| formula | symmetry | functional | result |
|---|---|---|---|
| triclinic silver copper indium selenide AgCu3In4Se8 | P1 | r2SCAN+rVV10 | shear modulus 20 GPa; Young's modulus E 54 GPa |
| stannite Cu2ZnSiTe4 | - | HSE06 | ΔEf -0.31 eV atom⁻¹ |